Simulation summary

Crystal & Space group & System & Functional & Remark & Result \\
\hline
clean (100) facet of MgO & - & ordered monolayer of the alcohol C10H5F17O (R-OH → RO* + H*, R = 1H,1H,2H,2H-perfluorodecyl, H* on a surface anion) & rev-vdW-DF2 & this kind of calculation missed its lab check; at one density or more, protons moved, so the layer isn't quite the equation's product & packing density with the lowest energy per molecule among 2.84, 3.25 and 3.79 3.25 molecules/nm² \\
parallel bilayer of H-WTe2 on ZrS2 sliding from AbC AbA to AbC BcB stacking & - & site order bottom to top, uppercase = anion, coherently strained layers & LDA & not checked against measurements; rough, as the gap is nearly or fully closed & change in the electrostatic potential jump, upper minus lower vacuum -96.7 mV; switchable 2D sheet polarization (half the size of the change in dipole per area normal to the plane) 0.428 pC/m; sliding barrier (out of AbC AbA stacking) 36.82 meV per unit cell; sliding barrier per area (out of AbC AbA stacking) 3.405 meV/Å²; sliding barrier (out of AbC BcB stacking) 8.43 meV per unit cell; peak interlayer shear stress (out of AbC AbA stacking) 741 MPa \\
gold at the Σ5 (310)[001] symmetric tilt grain boundary in bcc molybdenum & - & Mo substitutional site, 1.2 Å off the boundary plane, 1 solute/0.78 nm² & r²SCAN & this method missed its lab check & solute binding energy relative to a substitutional site in bulk Mo, negative if bound -0.82 eV \\
TiN (titanium nitride) & Fm-3m & S randomly substituted for N, 24% of N sites, equivalent to 12.0 per 100 total lattice sites, no thermal vibrations, isotropic average & PBEsol + Kubo-Greenwood & - & residual electrical resistivity 88.0 uOhm cm; residual resistivity per unit defect concentration 7.3 μΩ cm per % of sites \\
a-In–Ga–Zn–O with cation ratio In:Ga:Zn = 4:1:1 & - & 102 O atoms, quenched sample no. 6, free of defects & r²SCAN & not checked against measurements; a learned potential made the glass & σ of the initial-state O 1s CLS over atoms 0.33 eV; most negative initial-state O 1s XPS chemical shift from the mean binding energy -0.81 eV; ΔBE_max(O 1s) (initial-state approximation, referenced to the site average) 0.69 eV \\
bixbyite indium oxide & - & $\mathrm{Sn_{In}}$–$\mathrm{Vac_{In}}$ pair, on In bonded to 6 O at 2.18 Å on average and In bonded to 6 O at 2.19 Å on average, magnetization 2 μB per cell at charge +2 and 1 μB per cell at charge +1 & r2SCAN + one-dimensional multiphonon theory with HSE06 coupling & one charge would lose its carrier to a band; the host also self-traps holes; the repulsion is overstated; such values missed their lab check badly, and real capture can be far faster & σ$_{p}$ (direct multiphonon, 300 K, q = +1) 3.6e-23 cm² \\
tungsten interstitial in amorphous GeSe & - & q = +1, mean over supercells & HSE06 on r2SCAN geometries & not checked against measurements; a learned potential made the glass; a saddle is unconfirmed; a lower path may be missing & migration barrier over 10 Å from the lowest-energy site 4.34 eV \\
beta-Si3N4 & P63/m & Ir on Si's site, charge 0, spin 1/2, about Cs symmetry, nucleus: Ir with 5 N at 1.86 to 2.49 Å, part of the defect and with the most spin & PBEsol on HSE06 geometries & transition-metal guests' couplings missed their lab check; the orbital term is left out, and may be large; the isotropic part lacks core polarization & anisotropic ¹⁹³Ir hyperfine constant b (A∥ = a + 2b) 18.8 MHz \\